[DFT-HSE06] Ca4ScAsS4 (space group I4/mmm): calculated band gap = 0.65 eV
[DFT-HSE06] LiMnAs (space group F-43m): calculated band gap = 1.68 eV